Computed values

With r2SCAN+rVV10, from the optical spectrum, we obtain for Mg1 Te1 Zr2 (space group Fm3̄m, cubic) a plasma energy of the free electrons of 4.15 eV.
With the Bethe-Salpeter equation (on r2SCAN's bands), we obtain for F6 N1 S2 Sb1 (space group C2/m, monoclinic) a height of the lowest singlet exciton above the lowest triplet of 916.2 meV, a binding energy of the lowest singlet exciton by the Bethe-Salpeter equation of 3.567 eV and a height of the first bright exciton above the lowest singlet of 2718 meV.
With DFT-PBEsol, we obtain for Al2 B6 Hf1 (space group P6/mmm, hexagonal) a volume of 8.9 Å³ per atom.
With r2SCAN+rVV10, we obtain for F6 Li3 Lu1 (space group R3, rhombohedral) (gap: HSE06, wavelength: 589, thickness: 500) a calculated Kane energy of the transition across the least direct gap of 0.29 eV.
With DFT-r2SCAN, we obtain for As1 Ba1 Ir2 P1 (space group P3₁, trigonal) a volume of 20.6 Å³ per atom.
Calculations on O5 V2 (space group C2/m, monoclinic) (temperature: 300) with Boltzmann equation in r2SCAN+rVV10 yield a mean lattice thermal conductivity at 300 K by the Boltzmann equation in r2SCAN of 4.39 W/(m K). Experiment gives O5 V2 (Pmmn) a thermal conductivity of 4.4 W/(m K) (298 K).
With r2SCAN+rVV10 with independent particles and HSE06's gap, where absorption reaches 1 per μm, we obtain for Cl4 Mg2 Te2 W1 (space group P3m1, trigonal) a photon energy at which absorption reaches 1 per μm of 1.33 eV.
With r2SCAN+rVV10, we obtain for As3 Cs1 Mn4 (space group P4/mmm, tetragonal) an electron effective mass of 1.32 electron masses.